Relaxed structures from a DFT study of the etch step (*N)2(*NH)SiF + HF(g) + NH3(g) → (*N)2SiF2···*NH2 + NH3(g) (HF adding across the Si-N back bond (to *NH), with NH3 as the proton's relay) on amorphous Si3N4 with 4.3 F and 4.3 NH per nm²

They can include metastable forms, forms that only their symmetry keeps from distorting, and reference structures, such as a clean host or a free molecule. Many lattices were held, and may come from another functional. Learned potentials proposed many of the starting structures, and made any amorphous part.

A slab (6 F, 22 H, 42 N and 31 Si atoms), relaxed in r2SCAN+rVV10 with the first 39 atoms held:
101
Lattice="10.7284 0 0 0.5929 10.8538 0 0 0 25" pbc="T T F"
H 2.188 4.547 6
H 5.754 2.33 6.18
H 10.494 4.261 6.169
H 3.997 7.335 6.398
H 6.981 8.052 6.418
H 3.483 2.948 6.589
H 6.258 10.457 6.727
H 5.228 4.859 6.786
Si 1.007 4.577 6.898
H 1.956 8.568 7.009
H 10.335 1.802 7.179
N 3.734 6.919 7.282
Si 5.192 1.868 7.478
N 3.711 2.662 7.536
N 8.811 6.255 7.483
H 2.967 10.382 7.474
N 5.474 0.144 7.553
H 8.732 0.884 7.606
H 11.187 8.916 7.608
N 0.959 6.191 7.706
Si 7.428 7.49 7.714
N 8.138 0.096 7.828
Si 4.791 5.75 7.882
Si 2.231 7.385 7.867
N 10.335 8.554 8.019
N 1.193 3.546 8.275
Si 10.277 6.88 8.401
N 3.258 10.443 8.433
Si 10.619 2.415 8.501
N 6.178 6.616 8.522
Si 6.697 0.455 8.707
N 6.376 2.136 8.839
Si 2.889 3.427 8.774
Si 9.291 9.658 8.783
Si 8.696 4.95 8.914
N 7.897 8.588 8.904
N 9.094 3.269 8.985
N 3.942 4.813 9.137
N 2.371 7.853 9.543
Si 2.225 0.779 9.625
N 0.502 1.093 9.585
Si 3.512 9.247 9.634
Si 7.53 3.002 9.776
N 9.811 5.944 9.785
N 7.282 4.709 9.917
N 3.072 2.237 10.014
N 5.033 8.684 10.1
Si 6.731 8.96 10.139
Si 6.472 6.216 10.226
N 7.031 10.665 10.29
N 9.595 10.443 10.381
Si 3.976 5.046 10.842
N 3.31 10.514 10.834
Si 10.524 0.119 10.936
Si 1.938 7.019 11.113
N 7.151 7.59 11.119
Si 7.742 0.409 11.243
N 8.097 2.144 11.181
N 5.051 6.263 11.242
N 2.34 5.293 11.294
Si 9.999 5.669 11.45
N 4.67 3.716 11.623
Si 3.67 2.387 11.654
Si 4.693 7.898 11.659
N 10.553 4.029 11.768
N 11.089 6.947 11.806
N 0.842 9.544 11.754
Si 9.524 2.655 12.128
N 3.013 7.931 12.156
N 10.527 1.252 12.293
Si 1.458 4.196 12.335
Si 4.208 10.577 12.314
N 4.558 1.122 12.393
H 5.228 3.932 12.441
N 8.611 5.791 12.442
N 2.215 2.649 12.594
Si 7.914 7.345 12.637
Si 10.542 8.389 12.618
N 5.209 9.21 12.691
N 7.329 0.23 12.908
Si 2.069 9.228 12.91
N 8.963 8.559 13.03
H 8.02 10.064 13.144
Si 1.289 1.333 13.22
H 8.595 5.158 13.234
Si 5.925 1.059 13.422
N 2.825 10.721 13.383
F 8.958 2.957 13.602
H 5.345 9.032 13.683
F 6.254 2.555 13.83
F 1.389 4.865 13.789
F 6.789 7.163 13.782
N 0.909 8.616 14.026
H 8.778 0.119 14.224
H 1.094 7.826 14.634
F 0.796 1.723 14.701
H 10.632 9.903 14.722
F 5.498 0.337 14.779
N 9.985 10.707 15.023
H 9.954 0.663 15.293
H 9.395 10.395 15.79

A slab (6 F, 22 H, 42 N and 31 Si atoms), relaxed in r2SCAN+rVV10 with the first 39 atoms held:
101
Lattice="10.7284 0 0 0.5929 10.8538 0 0 0 25" pbc="T T F"
H 2.188 4.547 6
H 5.754 2.33 6.18
H 10.494 4.261 6.169
H 3.997 7.335 6.398
H 6.981 8.052 6.418
H 3.483 2.948 6.589
H 6.258 10.457 6.727
H 5.228 4.859 6.786
Si 1.007 4.577 6.898
H 1.956 8.568 7.009
H 10.335 1.802 7.179
N 3.734 6.919 7.282
Si 5.192 1.868 7.478
N 3.711 2.662 7.536
N 8.811 6.255 7.483
H 2.967 10.382 7.474
N 5.474 0.144 7.553
H 8.732 0.884 7.606
H 11.187 8.916 7.608
N 0.959 6.191 7.706
Si 7.428 7.49 7.714
N 8.138 0.096 7.828
Si 4.791 5.75 7.882
Si 2.231 7.385 7.867
N 10.335 8.554 8.019
N 1.193 3.546 8.275
Si 10.277 6.88 8.401
N 3.258 10.443 8.433
Si 10.619 2.415 8.501
N 6.178 6.616 8.522
Si 6.697 0.455 8.707
N 6.376 2.136 8.839
Si 2.889 3.427 8.774
Si 9.291 9.658 8.783
Si 8.696 4.95 8.914
N 7.897 8.588 8.904
N 9.094 3.269 8.985
N 3.942 4.813 9.137
N 2.371 7.853 9.543
Si 2.225 0.779 9.625
N 0.501 1.092 9.585
Si 3.511 9.247 9.634
Si 7.531 3.002 9.777
N 9.81 5.944 9.785
N 7.281 4.709 9.916
N 3.072 2.237 10.014
N 5.032 8.684 10.101
Si 6.73 8.96 10.138
Si 6.472 6.216 10.226
N 7.03 10.665 10.291
N 9.594 10.443 10.382
Si 3.976 5.046 10.841
N 3.308 10.514 10.834
Si 10.523 0.119 10.937
Si 1.937 7.019 11.114
N 7.149 7.59 11.118
Si 7.741 0.409 11.244
N 8.098 2.144 11.181
N 5.05 6.263 11.241
N 2.34 5.293 11.293
Si 9.998 5.668 11.45
N 4.669 3.716 11.623
Si 3.669 2.387 11.652
Si 4.692 7.898 11.66
N 10.552 4.029 11.768
N 11.089 6.947 11.808
N 0.841 9.544 11.755
Si 9.524 2.655 12.129
N 3.012 7.931 12.158
N 10.526 1.252 12.294
Si 1.457 4.195 12.334
Si 4.206 10.576 12.314
N 4.556 1.122 12.393
H 5.223 3.934 12.442
N 8.61 5.79 12.442
N 2.214 2.649 12.592
Si 7.912 7.344 12.636
Si 10.54 8.39 12.618
N 5.209 9.21 12.693
N 7.327 0.23 12.909
Si 2.067 9.228 12.912
N 8.96 8.558 13.028
H 8.011 10.063 13.143
Si 1.29 1.333 13.219
H 8.586 5.152 13.228
Si 5.924 1.064 13.421
N 2.824 10.72 13.383
F 8.959 2.956 13.602
H 5.337 9.032 13.685
F 6.257 2.561 13.82
F 1.39 4.865 13.788
F 6.786 7.161 13.78
N 0.904 8.62 14.027
H 8.765 0.118 14.216
H 1.086 7.832 14.639
F 0.798 1.726 14.701
H 10.626 9.914 14.721
F 5.498 0.35 14.782
N 9.985 10.725 15.012
H 9.96 0.687 15.252
H 9.407 10.436 15.797

A slab (6 F, 22 H, 42 N and 31 Si atoms), relaxed in r2SCAN+rVV10 with the first 39 atoms held:
101
Lattice="10.7284 0 0 0.5929 10.8538 0 0 0 25" pbc="T T F"
H 2.188 4.547 6
H 5.754 2.33 6.18
H 10.494 4.261 6.169
H 3.997 7.335 6.398
H 6.981 8.052 6.418
H 3.483 2.948 6.589
H 6.258 10.457 6.727
H 5.228 4.859 6.786
Si 1.007 4.577 6.898
H 1.956 8.568 7.009
H 10.335 1.802 7.179
N 3.734 6.919 7.282
Si 5.192 1.868 7.478
N 3.711 2.662 7.536
N 8.811 6.255 7.483
H 2.967 10.382 7.474
N 5.474 0.144 7.553
H 8.732 0.884 7.606
H 11.187 8.916 7.608
N 0.959 6.191 7.706
Si 7.428 7.49 7.714
N 8.138 0.096 7.828
Si 4.791 5.75 7.882
Si 2.231 7.385 7.867
N 10.335 8.554 8.019
N 1.193 3.546 8.275
Si 10.277 6.88 8.401
N 3.258 10.443 8.433
Si 10.619 2.415 8.501
N 6.178 6.616 8.522
Si 6.697 0.455 8.707
N 6.376 2.136 8.839
Si 2.889 3.427 8.774
Si 9.291 9.658 8.783
Si 8.696 4.95 8.914
N 7.897 8.588 8.904
N 9.094 3.269 8.985
N 3.942 4.813 9.137
N 2.371 7.853 9.543
Si 2.222 0.777 9.629
N 0.495 1.085 9.583
Si 3.516 9.249 9.632
Si 7.536 2.996 9.774
N 9.813 5.943 9.786
N 7.284 4.708 9.92
N 3.07 2.235 10.014
N 5.032 8.672 10.101
Si 6.729 8.966 10.138
Si 6.465 6.209 10.213
N 7.026 10.665 10.288
N 9.58 10.421 10.401
Si 3.981 5.04 10.844
N 3.31 10.507 10.835
Si 10.509 0.115 10.936
Si 1.942 7.013 11.109
N 7.171 7.575 11.103
N 8.127 2.141 11.155
N 5.056 6.262 11.245
Si 7.718 0.404 11.289
N 2.343 5.29 11.292
Si 10.013 5.645 11.44
N 4.676 3.711 11.62
Si 3.687 2.373 11.653
Si 4.672 7.894 11.659
N 10.566 4.016 11.758
N 11.086 6.934 11.807
N 0.848 9.541 11.762
Si 9.53 2.64 12.114
N 3.003 7.925 12.159
N 10.538 1.245 12.292
Si 1.47 4.181 12.333
Si 4.226 10.577 12.31
N 4.579 1.111 12.378
H 5.242 3.912 12.436
N 8.642 5.774 12.463
N 2.228 2.641 12.593
Si 7.869 7.268 12.613
Si 10.609 8.372 12.622
N 5.207 9.193 12.684
N 7.342 0.217 12.919
Si 2.085 9.239 12.927
N 8.977 8.478 13.022
H 8.538 9.421 13.097
Si 1.299 1.329 13.224
H 8.604 5.113 13.231
Si 5.969 1.036 13.412
N 2.843 10.721 13.385
F 8.97 2.964 13.588
H 5.374 9.042 13.674
F 6.229 2.554 13.843
F 1.389 4.86 13.782
F 6.787 7.146 13.79
N 0.913 8.621 14.028
H 8.393 0.199 14.053
F 0.793 1.725 14.695
H 1.094 7.871 14.684
H 10.373 10.163 14.747
F 5.472 0.358 14.779
N 9.118 0.087 14.919
H 9.654 0.949 15.028
H 9.184 10.75 15.767

A slab (6 F, 22 H, 42 N and 31 Si atoms), relaxed in r2SCAN+rVV10 with the first 39 atoms held:
101
Lattice="10.7284 0 0 0.5929 10.8538 0 0 0 25" pbc="T T F"
H 2.188 4.547 6
H 5.754 2.33 6.18
H 10.494 4.261 6.169
H 3.997 7.335 6.398
H 6.981 8.052 6.418
H 3.483 2.948 6.589
H 6.258 10.457 6.727
H 5.228 4.859 6.786
Si 1.007 4.577 6.898
H 1.956 8.568 7.009
H 10.335 1.802 7.179
N 3.734 6.919 7.282
Si 5.192 1.868 7.478
N 3.711 2.662 7.536
N 8.811 6.255 7.483
H 2.967 10.382 7.474
N 5.474 0.144 7.553
H 8.732 0.884 7.606
H 11.187 8.916 7.608
N 0.959 6.191 7.706
Si 7.428 7.49 7.714
N 8.138 0.096 7.828
Si 4.791 5.75 7.882
Si 2.231 7.385 7.867
N 10.335 8.554 8.019
N 1.193 3.546 8.275
Si 10.277 6.88 8.401
N 3.258 10.443 8.433
Si 10.619 2.415 8.501
N 6.178 6.616 8.522
Si 6.697 0.455 8.707
N 6.376 2.136 8.839
Si 2.889 3.427 8.774
Si 9.291 9.658 8.783
Si 8.696 4.95 8.914
N 7.897 8.588 8.904
N 9.094 3.269 8.985
N 3.942 4.813 9.137
N 2.371 7.853 9.543
Si 2.213 0.775 9.627
N 0.488 1.079 9.586
Si 3.515 9.248 9.633
Si 7.537 2.995 9.773
N 9.811 5.942 9.782
N 7.283 4.706 9.917
N 3.062 2.235 10.01
N 5.037 8.676 10.1
Si 6.733 8.965 10.142
Si 6.473 6.21 10.215
N 7.027 10.668 10.295
N 9.586 10.408 10.411
Si 3.979 5.049 10.843
N 3.303 10.507 10.832
Si 10.516 0.105 10.96
N 8.13 2.131 11.15
Si 1.938 7.018 11.11
N 7.187 7.581 11.108
N 5.063 6.266 11.244
Si 7.728 0.402 11.268
N 2.342 5.296 11.293
Si 10.005 5.646 11.437
Si 3.659 2.387 11.648
N 4.663 3.716 11.621
Si 4.673 7.898 11.658
N 10.563 4.021 11.757
N 11.077 6.936 11.801
N 0.847 9.539 11.805
Si 9.53 2.645 12.118
N 3.01 7.928 12.151
N 10.53 1.249 12.297
Si 1.464 4.188 12.337
Si 4.21 10.578 12.308
N 4.558 1.122 12.364
H 5.214 3.921 12.446
N 8.616 5.76 12.441
N 2.213 2.643 12.593
Si 7.869 7.267 12.624
Si 10.642 8.349 12.68
N 5.204 9.203 12.681
N 7.257 0.255 12.908
Si 2.098 9.23 12.954
N 9.014 8.419 13.096
Si 1.283 1.33 13.249
H 8.63 5.133 13.239
Si 5.884 1.096 13.439
N 2.844 10.726 13.392
F 8.934 2.983 13.569
H 7.982 0.221 13.664
H 5.369 9.052 13.671
H 8.719 9.213 13.651
F 1.386 4.874 13.781
F 6.782 7.165 13.795
F 6.177 2.602 13.86
N 0.976 8.551 14.05
F 0.806 1.746 14.709
H 1.18 7.785 14.679
F 5.425 0.398 14.795
H 10.413 10.17 15.12
N 9.642 10.837 15.169
H 9.468 0.901 15.289
H 9.12 10.634 16.016

A slab (6 F, 22 H, 42 N and 31 Si atoms), relaxed in r2SCAN+rVV10 with the first 39 atoms held:
101
Lattice="10.7284 0 0 0.5929 10.8538 0 0 0 25" pbc="T T F"
H 2.188 4.547 6
H 5.754 2.33 6.18
H 10.494 4.261 6.169
H 3.997 7.335 6.398
H 6.981 8.052 6.418
H 3.483 2.948 6.589
H 6.258 10.457 6.727
H 5.228 4.859 6.786
Si 1.007 4.577 6.898
H 1.956 8.568 7.009
H 10.335 1.802 7.179
N 3.734 6.919 7.282
Si 5.192 1.868 7.478
N 3.711 2.662 7.536
N 8.811 6.255 7.483
H 2.967 10.382 7.474
N 5.474 0.144 7.553
H 8.732 0.884 7.606
H 11.187 8.916 7.608
N 0.959 6.191 7.706
Si 7.428 7.49 7.714
N 8.138 0.096 7.828
Si 4.791 5.75 7.882
Si 2.231 7.385 7.867
N 10.335 8.554 8.019
N 1.193 3.546 8.275
Si 10.277 6.88 8.401
N 3.258 10.443 8.433
Si 10.619 2.415 8.501
N 6.178 6.616 8.522
Si 6.697 0.455 8.707
N 6.376 2.136 8.839
Si 2.889 3.427 8.774
Si 9.291 9.658 8.783
Si 8.696 4.95 8.914
N 7.897 8.588 8.904
N 9.094 3.269 8.985
N 3.942 4.813 9.137
N 2.371 7.853 9.543
Si 2.268 0.797 9.62
N 0.542 1.139 9.562
Si 3.484 9.262 9.637
Si 7.496 3.034 9.816
N 9.797 5.959 9.792
N 7.268 4.74 9.882
N 3.083 2.269 10.004
N 4.978 8.637 10.029
Si 6.637 8.916 10.034
Si 6.417 6.2 10.212
N 7.098 10.531 10.335
N 9.639 10.516 10.315
Si 3.924 5.097 10.827
N 3.423 10.562 10.814
Si 10.52 0.257 10.889
Si 1.959 7.072 11.108
N 7.051 7.58 11.068
N 5.005 6.293 11.241
N 2.295 5.34 11.279
N 7.796 2.455 11.42
Si 10.017 5.753 11.459
Si 8.415 10.336 11.518
Si 3.66 2.458 11.631
N 4.645 3.804 11.637
Si 4.697 7.947 11.645
N 0.952 9.682 11.62
N 11.1 7.055 11.746
N 10.495 4.109 11.832
N 3.026 8 12.148
N 4.744 1.272 12.223
Si 9.422 2.743 12.228
N 10.481 1.357 12.256
Si 1.429 4.247 12.344
Si 4.379 10.708 12.273
Si 10.625 8.566 12.425
N 8.946 8.855 12.367
Si 6.467 1.746 12.487
H 4.996 4.089 12.547
N 8.711 6.024 12.532
Si 7.91 7.506 12.509
N 2.209 2.715 12.568
N 5.272 9.277 12.624
N 7.372 0.385 12.889
Si 2.128 9.364 12.85
Si 1.276 1.402 13.197
H 8.621 5.402 13.326
N 2.919 10.845 13.311
H 5.632 9.17 13.568
F 6.313 2.8 13.674
F 8.992 3.014 13.746
H 7.759 10.681 13.731
F 1.399 4.941 13.784
F 6.992 7.506 13.811
N 0.848 8.788 13.884
H 0.981 8.037 14.553
F 0.788 1.775 14.664
H 10.414 10.222 15.1
H 9.219 0.892 15.161
F 7.477 10.001 15.271
H 8.467 10.34 15.489
N 9.756 10.829 15.598
H 9.495 0.077 16.551

A slab (6 F, 22 H, 42 N and 31 Si atoms), relaxed in r2SCAN+rVV10 with the first 39 atoms held:
101
Lattice="10.7284 0 0 0.5929 10.8538 0 0 0 25" pbc="T T F"
H 2.188 4.547 6
H 5.754 2.33 6.18
H 10.494 4.261 6.169
H 3.997 7.335 6.398
H 6.981 8.052 6.418
H 3.483 2.948 6.589
H 6.258 10.457 6.727
H 5.228 4.859 6.786
Si 1.007 4.577 6.898
H 1.956 8.568 7.009
H 10.335 1.802 7.179
N 3.734 6.919 7.282
Si 5.192 1.868 7.478
N 3.711 2.662 7.536
N 8.811 6.255 7.483
H 2.967 10.382 7.474
N 5.474 0.144 7.553
H 8.732 0.884 7.606
H 11.187 8.916 7.608
N 0.959 6.191 7.706
Si 7.428 7.49 7.714
N 8.138 0.096 7.828
Si 4.791 5.75 7.882
Si 2.231 7.385 7.867
N 10.335 8.554 8.019
N 1.193 3.546 8.275
Si 10.277 6.88 8.401
N 3.258 10.443 8.433
Si 10.619 2.415 8.501
N 6.178 6.616 8.522
Si 6.697 0.455 8.707
N 6.376 2.136 8.839
Si 2.889 3.427 8.774
Si 9.291 9.658 8.783
Si 8.696 4.95 8.914
N 7.897 8.588 8.904
N 9.094 3.269 8.985
N 3.942 4.813 9.137
N 2.371 7.853 9.543
Si 2.268 0.797 9.62
N 0.542 1.138 9.561
Si 3.484 9.262 9.637
Si 7.496 3.034 9.816
N 9.797 5.959 9.792
N 7.268 4.74 9.883
N 3.082 2.269 10.004
N 4.978 8.637 10.029
Si 6.637 8.917 10.034
Si 6.417 6.2 10.212
N 7.099 10.531 10.336
N 9.638 10.516 10.315
Si 3.925 5.097 10.827
N 3.424 10.562 10.813
Si 10.52 0.257 10.888
Si 1.959 7.071 11.109
N 7.052 7.58 11.067
N 5.006 6.294 11.241
N 2.296 5.341 11.28
N 7.795 2.455 11.421
Si 10.017 5.752 11.46
Si 8.416 10.336 11.518
Si 3.66 2.458 11.631
N 4.646 3.805 11.638
Si 4.697 7.947 11.645
N 0.953 9.682 11.619
N 11.1 7.054 11.746
N 10.495 4.109 11.833
N 3.026 7.999 12.149
N 4.745 1.272 12.223
Si 9.423 2.742 12.228
N 10.482 1.357 12.254
Si 1.429 4.247 12.344
Si 4.379 10.708 12.272
Si 10.625 8.566 12.425
N 8.946 8.855 12.368
Si 6.468 1.744 12.488
H 4.997 4.089 12.547
N 8.711 6.024 12.533
Si 7.91 7.506 12.509
N 2.21 2.715 12.568
N 5.272 9.277 12.624
Si 2.128 9.364 12.849
N 7.373 0.384 12.89
Si 1.277 1.402 13.196
H 8.623 5.402 13.327
N 2.92 10.845 13.311
H 5.631 9.169 13.568
F 6.314 2.797 13.675
F 8.994 3.012 13.747
H 7.766 10.682 13.735
F 1.398 4.941 13.784
F 6.992 7.508 13.81
N 0.848 8.788 13.884
H 0.982 8.035 14.549
F 0.788 1.774 14.663
H 10.433 10.21 15.106
H 9.254 0.885 15.203
F 7.494 10.005 15.276
H 8.488 10.337 15.495
N 9.778 10.812 15.617
H 9.513 0.032 16.574

A slab (6 F, 19 H, 41 N and 31 Si atoms), relaxed in r2SCAN+rVV10 with the first 39 atoms held:
97
Lattice="10.7284 0 0 0.5929 10.8538 0 0 0 25" pbc="T T F"
H 2.188 4.547 6
H 5.754 2.33 6.18
H 10.494 4.261 6.169
H 3.997 7.335 6.398
H 6.981 8.052 6.418
H 3.483 2.948 6.589
H 6.258 10.457 6.727
H 5.228 4.859 6.786
Si 1.007 4.577 6.898
H 1.956 8.568 7.009
H 10.335 1.802 7.179
N 3.734 6.919 7.282
Si 5.192 1.868 7.478
N 3.711 2.662 7.536
N 8.811 6.255 7.483
H 2.967 10.382 7.474
N 5.474 0.144 7.553
H 8.732 0.884 7.606
H 11.187 8.916 7.608
N 0.959 6.191 7.706
Si 7.428 7.49 7.714
N 8.138 0.096 7.828
Si 4.791 5.75 7.882
Si 2.231 7.385 7.867
N 10.335 8.554 8.019
N 1.193 3.546 8.275
Si 10.277 6.88 8.401
N 3.258 10.443 8.433
Si 10.619 2.415 8.501
N 6.178 6.616 8.522
Si 6.697 0.455 8.707
N 6.376 2.136 8.839
Si 2.889 3.427 8.774
Si 9.291 9.658 8.783
Si 8.696 4.95 8.914
N 7.897 8.588 8.904
N 9.094 3.269 8.985
N 3.942 4.813 9.137
N 2.371 7.853 9.543
Si 2.215 0.776 9.626
N 0.49 1.082 9.587
Si 3.513 9.248 9.634
Si 7.536 2.999 9.77
N 9.811 5.943 9.783
N 7.282 4.706 9.916
N 3.066 2.234 10.008
N 5.037 8.679 10.101
Si 6.733 8.958 10.142
Si 6.467 6.208 10.214
N 7.029 10.666 10.304
N 9.59 10.415 10.406
Si 3.975 5.049 10.844
N 3.303 10.509 10.83
Si 10.523 0.103 10.961
N 8.133 2.137 11.145
Si 1.937 7.024 11.118
N 7.182 7.573 11.103
Si 7.737 0.416 11.247
N 5.058 6.266 11.241
N 2.34 5.298 11.294
Si 10.011 5.652 11.439
Si 3.657 2.385 11.647
N 4.662 3.715 11.623
Si 4.674 7.899 11.66
N 10.568 4.024 11.752
N 11.077 6.941 11.805
N 0.85 9.534 11.795
Si 9.54 2.653 12.109
N 3.013 7.935 12.155
N 10.523 1.246 12.3
Si 1.468 4.186 12.34
Si 4.202 10.573 12.308
N 4.56 1.115 12.358
N 8.629 5.764 12.45
H 5.198 3.928 12.455
N 2.211 2.636 12.59
Si 7.865 7.262 12.622
Si 10.63 8.359 12.685
N 5.216 9.206 12.681
N 7.295 0.281 12.925
Si 2.087 9.231 12.966
N 8.99 8.443 13.065
H 8.634 5.132 13.243
Si 1.277 1.328 13.264
Si 5.865 1.084 13.448
H 8.616 9.327 13.403
N 2.844 10.725 13.392
H 8.061 0.569 13.539
F 8.919 2.982 13.55
H 5.34 9.042 13.677
F 1.385 4.868 13.782
F 6.769 7.144 13.781
F 6.179 2.575 13.889
N 0.956 8.567 14.043
F 0.799 1.752 14.711
F 5.402 0.351 14.778
H 1.115 7.875 14.76
